DFT results

| crystal | theory | depth of the first electron [eV] | optical depth of the first electron [eV] | correlation energy U [eV] | binding energy [eV] |
|---|---|---|---|---|---|
| vacant triply coordinated oxygen site next to a single Ti atom in HfO2 with Δμ(O) set to −1 eV | VASP (PBEsol, Makov-Payne) | 1.45 | 2.40 | 0.344 | 0.485 |